Calculated properties

- monoclinic TiNaF5 in #14: r2SCAN+rVV10 shear modulus 15.9 GPa, Young's modulus 40.6 GPa
- wadeite-type K2Si4O9: G0W0 with the Bethe-Salpeter equation (from r2SCAN) energy of the lowest direct exciton by G0W0 and the Bethe-Salpeter equation 7.75 eV, calculated binding energy of the exciton that the optical gap counts 0.88 eV
- orthorhombic Cr3BC in #63: PBE calculated band gap 0.00 eV
- TiV(BO3)2 in R-3: r2SCAN+U largest atomic moment 1.62 μB, magnetisation 0.38 T, lead of parallel spins over the best other order 3.4 meV per magnetic atom